First-principles data

Within r²SCAN, Zr4BN2(110) surface (Cmmm) is found to have a vacuum work function of 4.49 eV.